DFT results

Calculations on Na3Ce2SmS6 (C2/m) with r2SCAN yield a net magnetic moment excluding Sm 4f moments of 2 μB per formula unit and a magnetisation without the samarium 4f contribution of 0.079 T.

With r2SCAN, we obtain for Sm2EuBeO5 (P21/c) a net magnetic moment excluding Sm 4f moments of 7 μB per formula unit and a magnetisation without the samarium 4f contribution of 0.74 T.

Calculations on Ce2Sm2C2Br2Cl3 (C2/m, monoclinic) with r2SCAN+rVV10 yield a net magnetic moment excluding Sm 4f moments of 2.1 μB per formula unit, a magnetisation without the samarium 4f contribution of 0.089 T and a spin polarization P at E_F (%, excl. Sm-4f moments) of 8.0.